Formula & Space group & Functional & Remark & ω$_{max}$(Γ) [1/cm] \\
\hline
HfRh3 & Pm-3m & PBEsol & without LO-TO splitting & 210 \\